SrMg14VO16 (space group Pmmm) by r2SCAN+U => isochoric specific heat at 298 K 0.836 J/(g K)
Br4Li2Mn (space group Cmmm) by r2SCAN+U => isochoric specific heat at 298 K 0.432 J/(g K)
Al2Ca3N4 (space group Pnna) by r2SCAN => isochoric specific heat at 298 K 0.726 J/(g K)
BaO2Sr (space group R-3m) by r2SCAN => isochoric specific heat at 298 K 0.357 J/(g K)
carbon dioxide (space group P4_2/mnm) by r2SCAN+rVV10 => isochoric specific heat at 298 K 1.11 J/(g K)
GaIr2SbTa2 (space group I-42d) by r2SCAN => isochoric specific heat at 298 K 0.151 J/(g K)
BaCoO7P2 (space group P-1) by r2SCAN+U => isochoric specific heat at 298 K 0.497 J/(g K)
Ge2P2S6 (space group P21/c) by r2SCAN => isochoric specific heat at 298 K 0.538 J/(g K)
Ba3Hf2O9Ti (space group P-3m1) by r2SCAN => isochoric specific heat at 298 K 0.322 J/(g K)
strontium polonide (space group Fm-3m) by r2SCAN+rVV10 => isochoric specific heat at 298 K 0.166 J/(g K)
F7Li4Tl (space group F-43m) by r2SCAN => isochoric specific heat at 298 K 0.663 J/(g K)
Rb2NbF6 (space group P-3m1) by r2SCAN => isochoric specific heat at 298 K 0.528 J/(g K)